Calculated properties

clean Si(001)-2×1, reaction SiH3Cl(g) → SiH2Cl* + H* (dissociative adsorption) at the two atoms of one dimer (bare Si and bare Si), 2.36 nm² cell; r2SCAN+rVV10; formed Si-Si bond length in the final state (FS) 2.33 Å; H-Si bond length of the newly formed bond in the product 1.49 Å
clean Si(001)-2×1, with one Ge atom in the nearest like top site that isn't bonded to the site, reaction SiH2Cl2(g) → SiHCl2* + H* (dissociative adsorption) at the two atoms of one dimer (bare Si and bare Si), 2.36 nm² cell; r2SCAN+rVV10; formed Si-Si bond length in the final state (FS) 2.32 Å; H-Si bond length of the newly formed bond in the product 1.49 Å